DFT results

We ran optB88-vdW on MgPbZnSnTe4 in P2/m, #10 (remark: doubtful: it includes the strain energy of another functional's geometry) and found that its formation energy is -0.43 eV per atom. When KNaCs2Se2 in P4mm, #99 is calculated with r2SCAN+D3(BJ), the formation energy is -1.08 eV per atom. We ran r²SCAN on RbKTl2Au4Te4 in C2/m, #12 and found that its formation energy is -0.50 eV per atom. When Ta3NbMo2 in P4/mmm, #123 is calculated with SevenNet-0 (machine-learned potential), the formation energy is -0.22 eV per atom. We ran DFT-LDA on BeCdHgS3 in Cm, #8 (remark: doubtful: it includes the strain energy of another functional's geometry) and found that its formation energy is -0.67 eV per atom. When K2Na2ZrS3Se in Cm, #8 is calculated with DFT-LDA, the formation energy is -1.34 eV per atom. We ran r²SCAN on CsRbHOCl in P1, #1 and found that its formation energy is -1.72 eV per atom. When Rb2Sb2STe3 in P1, #1 is calculated with r2SCAN+D3(BJ)-ATM (remark: doubtful: it includes the strain energy of another functional's geometry), the formation energy is -0.66 eV per atom. We ran rSCAN on Ba3Mg2 in P-3m1, #164 (remark: doubtful: it includes the strain energy of another functional's geometry) and found that its formation energy is 0.02 eV per atom. When Na2CuAsS4 in I-42m, #121 is calculated with WC, the formation energy is -0.49 eV per atom. We ran DFT-LDA on GeSbTe3 in R3m, #160 and found that its formation energy is -0.07 eV per atom. We ran PET-MAD-S 1.6 (machine-learned potential) on FrLuS2 in P63/mmc, #194 and found that its formation energy is -2.00 eV per atom. When ZrNb3C4 in Pmmm, #47 is calculated with OFR2, the formation energy is -0.79 eV per atom. We ran MACE-MPA-0 (machine-learned potential) on PbZn3S4 in P-43m, #215 and found that its formation energy is -0.59 eV per atom. We ran rVV10 on Sn2TiTe6 in P-3m1 and found that its formation energy is -0.24 eV per atom. We ran r2SCAN+D3(BJ) on Ga4TeSeS2 in Cm and found that its formation energy is -0.66 eV per atom. When PbSn3Se4 in Cmmm is calculated with optB88-vdW, the formation energy is -0.57 eV per atom. When Rb2AuCuSe2 in C2/m, #12 is calculated with optB88-vdW, the formation energy is -0.76 eV per atom. When Y3Sb2S in P-3m1 is calculated with GGA-PBEsol, the formation energy is -1.49 eV per atom. When InAlBAs3 in Cm, #8 is calculated with GGA-PBEsol, the formation energy is -0.07 eV per atom. We ran GGA-PBEsol on Co2AgGa2 in P-3m1, #164 and found that its formation energy is 0.07 eV per atom. We ran HSE on HfAu5Al4 in P4/mmm, #123 and found that its formation energy is -0.34 eV per atom. We ran r²SCAN on Cs5CuSbAs in R3m, #160 and found that its formation energy is -0.47 eV per atom. We ran TPSS on Li6NBr3 in P-3m1 and found that its formation energy is -1.15 eV per atom. We ran PET-OMAD-S (machine-learned potential) on Hf3BN2 in Immm, #71 and found that its formation energy is -1.55 eV per atom. We ran r²SCAN on Nb6CN5 in Amm2 and found that its formation energy is -1.20 eV per atom. When V2Te in I4/mmm, #139 is calculated with GGA-PBEsol, the formation energy is 0.04 eV per atom. We ran GGA-PBEsol on PdGaSn in F-43m and found that its formation energy is -0.44 eV per atom. We ran AM05 on CaAuCu in Imm2 (remark: doubtful: it includes the strain energy of another functional's geometry) and found that its formation energy is -0.41 eV per atom. We ran r²SCAN on AgAuAl2Se4 in I-4 and found that its formation energy is -0.65 eV per atom. When MgPd2Ga in Cmcm, #63 is calculated with r2SCAN+SOC, the formation energy is -0.70 eV per atom. When SrGe2Te3 in P-3m1, #164 is calculated with MS-B86bl, the formation energy is -0.56 eV per atom.